DFT results

We ran PBEsol on As3BiGaIn3 (space group R3m) (remark: without LO-TO splitting) and found that its highest-frequency Γ mode without LO–TO splitting is 239 1/cm.
When CuLa3Se7Sn (space group P63) (biaxially strained by +2.4% in the (0001) plane) is calculated with MACE-MPA-0 (machine-learned potential), the energy difference ΔE with respect to the unstrained lattice is 6.120 meV/atom and the half-trace of the in-plane stress tensor (compression negative) is 1.592 GPa.
We ran r2SCAN on Ba2SrPbTeS3 (space group Pm) and found that its average nearest-neighbor distance around Te (CN = 6) is 3.317 Å and its average nearest-neighbor distance around S (CN = 6) is 3.167 Å.
We ran PET-OMat-S (machine-learned potential) on GaHfRhRu (space group F-43m) (biaxially strained by +3% in the (001) plane) (remark: without LO-TO splitting) and found that its highest-frequency Γ mode without LO–TO splitting is 205 1/cm.
We ran HSEsol+SOC on CdPt3 (space group R-3m) and found that its mean atomic volume is 15.5 Å³/atom.
When NbS12Y6 (space group R-3) is calculated with PBEsol, the C33 is 104.5 GPa, the C44 is 13.11 GPa, the Poisson's ratio νH in the Hill approximation is 0.415, the polycrystalline longitudinal elastic wave velocity vl is 4.719 km/s, the polycrystalline shear wave velocity is 1.802 km/s and the Debye temperature from elastic constants is 215.4 K.
When In4PAsSb2 (space group Pmm2) is calculated with MS1, the mean atomic volume is 31.1 Å³/atom.
When NO2ScTi (space group I212121) is calculated with HSE06, the mean atomic volume is 10.7 Å³/atom.
When Cd2SiTe4 (space group I-42m) is calculated with r2SCAN, the reciprocal of the direction-averaged inverse hole effective mass is 0.520 m_e.
We ran revPBE0 on Ge2S2Se (space group Cc) and found that its theoretical E_gap is 2.89 eV.
We ran r2SCAN on SiSn (space group P63mc) and found that its theoretical minimum direct energy gap is 0.639 eV.
We ran r2SCAN on Co2RuSi2 (space group I4/mmm) (biaxially strained by +1% in the (001) plane) and found that its cell length a is 3.516 Å, its lattice constant c is 9.879 Å, its ρ is 7.482 g cm⁻³, its mean distance to the closest neighbouring atom is 2.306 Å, its shortest bond length from Co to its first coordination sphere is 2.197 Å and its longest center-to-vertex distance in the Co coordination polyhedron is 2.486 Å.
We ran SevenNet-0 (machine-learned potential) on InO2Pd (space group R-3m) and found that its wavenumber of the lowest-lying optical phonon at the Brillouin zone centre (negative if imaginary) is 89.43 1/cm.
When As3B4InN2 (space group R3m) is calculated with revTPSS, the density of electronic states g(E) within roughly 0.2 eV on either side of the Fermi level is 0.133 states/eV per atom.
When MgAl2O4 spinel (space group Fd-3m) (+1.6% uniaxial strain along [110]) is calculated with PET-MAD-S 1.6 (machine-learned potential), the energy difference ΔE with respect to the unstrained lattice is 1.966 meV/atom and the axial stress under uniaxial loading (tensile positive) is 4.214 GPa.
When CsF6NaSe (space group P312) (biaxially strained by +1% in the (0001) plane) is calculated with r2SCAN, the wavenumber of the lowest-lying optical phonon at the Brillouin zone centre (negative if imaginary) is 42.35 1/cm, the direction-averaged optical dielectric constant is 2.073, the orientationally averaged refractive index in the long-wavelength limit is 1.440 and the signed birefringence (nε − nω) is -0.006.